Calculated properties

Within HSE, Ag$_2$ScAlO$_4$ (space group P2/c) (2:2 superlattice) is found to have a mean interatomic distance between aluminum and its 6 nearest neighbouring atoms of 1.939 Å and a mean interatomic distance between scandium and its 6 nearest neighbouring atoms of 2.102 Å.